DFT results

rev-vdW-DF2 gives Rh(acac)(CO)2(ads) → Rh(CH3C(O)CHC(CH2)O)(CO)2(ads) + H(ads) on Rh(211) at a preadsorbed Al coverage of 5.6 nm⁻² (1.78 nm² cell, acac: acetylacetonate) (remark: this method missed its lab check on clean surfaces' barriers; the clean surface's value is doubtful; it binds differently on the clean surface) a difference in gas-referenced transition-state energy between the covered and clean surfaces (covered − clean) of -0.71 eV.

optB88-vdW//rev-vdW-DF2 predicts that the reaction RuCp2* → Ru(cyclo[CCHCHCHCH])(Cp)* + H* on Ru(10-15) precovered with 8.9 NH per nm² (1.69 nm² cell) (remark: the same calculation in rev-vdW-DF2 missed its lab check on clean surfaces' barriers; the clean surface was searched harder than the layer; it binds differently on the clean surface) has a difference in gas-referenced transition-state energy between the covered and clean surfaces (covered − clean) of 2.88 eV.

RPBE//rev-vdW-DF2 gives the dissociation of adsorbed CH3CH(CH3)OH into adsorbed CH3CH(CH3)O and H on Mo(110) with 1.7 preadsorbed ethylbenzene molecules per nm² (1.75 nm² cell, PhEt: ethylbenzene) (remark: the search may have missed a lower arrangement of the layer; the clean surface's cell may differ in width) a difference in gas-referenced transition-state energy between the covered and clean surfaces (covered − clean) of 0.39 eV.

optB88-vdW//rev-vdW-DF2 gives CH3CH2I* → CH2CH2I* + H* on Ir(111) with 2.5 Me-amd per nm² (1.61 nm² cell, Me-amd: N,N'-dimethylacetamidinate) (remark: the same calculation in rev-vdW-DF2 missed its lab check on clean surfaces' barriers; the clean surface's cell may differ in width) a difference in gas-referenced transition-state energy between the covered and clean surfaces (covered − clean) of 0.90 eV.